Task: estimate the r2SCAN+rVV10 result for NaPtIn₂ (Fm3̄m, cubic).
Answer: density ρ 9.87 g/cc, cohesive energy per atom 3.54 eV/atom and density of states at the Fermi energy 0.249 per eV per atom

Task: estimate the r2SCAN meta-GGA result for Nb₅Pd (Cmmm, orthorhombic).
Answer: density ρ 9.07 g/cc, E_compound − E_competing phases 35 meV/atom, cohesive energy per atom 6.14 eV/atom and density of states at the Fermi energy 0.79 per eV per atom

Task: estimate the r2SCAN+rVV10 result for CuInAlTe₄ (C222₁, orthorhombic).
Answer: density ρ 5.41 g/cc, E_compound − E_competing phases 19 meV/atom and cohesive energy per atom 3.30 eV/atom

Task: estimate the r2SCAN meta-GGA result for tetragonal LiYF₄.
Answer: density ρ 4.00 g/cc, E_compound − E_competing phases -10 meV/atom and cohesive energy per atom 5.59 eV/atom
Experiment gives it a density of 3.99 g/cm³ (tetragonal, single crystal, undoped).

Task: estimate the r2SCAN+rVV10 result for GaCrGeS5 (Pmn21).
Answer: density ρ 3.37 g/cc, E_compound − E_competing phases 25 meV/atom and cohesive energy per atom 4.00 eV/atom

Task: estimate the r2SCAN meta-GGA result for ScFeIr2 (Fm-3m).
Answer: density ρ 13.40 g/cc, cohesive energy per atom 6.30 eV/atom and density of states at the Fermi energy 0.231 per eV per atom

Task: estimate the r2SCAN+rVV10 result for PtHfTeSe₆ (P3m1, trigonal).
Answer: density ρ 7.28 g/cc, E_compound − E_competing phases 26 meV/atom and cohesive energy per atom 4.15 eV/atom

Q: What does r2SCAN meta-GGA give for alpha″-Fe₈N?
A: The density ρ is 7.58 g/cc, the E_compound − E_competing phases is -27 meV/atom, the cohesive energy per atom is 4.74 eV/atom and the density of states at the Fermi energy is 0.36 per eV per atom.
In experiments on Fe8N (I4/mmm), the density is 7.5 g/cm³ (x-ray density).

Q: What does r2SCAN+rVV10 give for Y₂ZnNiSe₅ (Cm, monoclinic) (without spin polarization)?
A: The density ρ is 5.22 g/cc, the cohesive energy per atom is 4.60 eV/atom and the density of states at the Fermi energy is 0.187 per eV per atom.

Q: What does r2SCAN meta-GGA give for PdCrTe₂ (P3̄m1, trigonal)?
A: The density ρ is 7.78 g/cc, the E_compound − E_competing phases is 91 meV/atom, the cohesive energy per atom is 3.38 eV/atom and the density of states at the Fermi energy is 0.48 per eV per atom.

Q: What does r2SCAN meta-GGA give for K₄MnGa₃O₈(OH)₄ (P4̄, tetragonal)?
A: The density ρ is 3.04 g/cc, the E_compound − E_competing phases is 52 meV/atom and the cohesive energy per atom is 4.09 eV/atom.

Task: estimate the r2SCAN meta-GGA result for Mg₂SiO₄ (Imm2, orthorhombic).
Answer: density ρ 3.28 g/cc, E_compound − E_competing phases 251 meV/atom and cohesive energy per atom 5.61 eV/atom
Experimentally, Mg2SiO4 (forsterite, Pnma) has a density of 3.2 g/cm³.

Q: What does r2SCAN+U+rVV10 give for Cu₃Si₄CO₁₂F₂ (P1̄, triclinic)?
A: The density ρ is 3.41 g/cc and the E_compound − E_competing phases is 28 meV/atom.

Task: estimate the r2SCAN meta-GGA result for BaSr₆Ta₄V₂O₂₁ (C2, monoclinic).
Answer: density ρ 6.87 g/cc, E_compound − E_competing phases 43 meV/atom and cohesive energy per atom 6.56 eV/atom

Q: What does r2SCAN+D4 give for Ge3Sb4 (P-43m)?
A: The density ρ is 5.74 g/cc, the E_compound − E_competing phases is 123 meV/atom and the density of states at the Fermi energy is 0.10 per eV per atom.

Q: What does r2SCAN meta-GGA give for HfTiCrMn3 (P63mc)?
A: The density ρ is 8.27 g/cc, the E_compound − E_competing phases is 23 meV/atom, the cohesive energy per atom is 4.15 eV/atom and the density of states at the Fermi energy is 0.73 per eV per atom.